Calculated properties

With DFT (r2SCAN), we obtain for KNO$_2$ (Cm) an energy of the nonpolar reference structure relative to the polar phase of 1232 meV/atom.
With r2SCAN+rVV10, we obtain for WMo$_2$Se$_2$S$_4$ (P3m1) an energy of the nonpolar reference structure relative to the polar phase of 84.1 meV/atom.
With r2SCAN+rVV10, we obtain for La$_3$AsS$_6$ (Cmc2$_1$) an energy of the nonpolar reference structure relative to the polar phase of 168 meV/atom.
Calculations on LiO3 (Imm2) with DFT (r2SCAN) yield an energy of the nonpolar reference structure relative to the polar phase of 693 meV/atom.
Calculations on CsV2O4(IO3)3 (Ima2) with DFT (r2SCAN) yield an energy of the nonpolar reference structure relative to the polar phase of 174 meV/atom.
Calculations on RhAsO4 (I41md) with DFT (r2SCAN) yield an energy of the nonpolar reference structure relative to the polar phase of 433 meV/atom.
Calculations on ordered Hg$_{0.5}$Cd$_{0.5}$Se (Pmn2$_1$) with r2SCAN+rVV10 yield an energy of the nonpolar reference structure relative to the polar phase of 101 meV/atom.
With r2SCAN+rVV10, we obtain for Ag2SnSeS2 (Cmc21) an energy of the nonpolar reference structure relative to the polar phase of 88.0 meV/atom.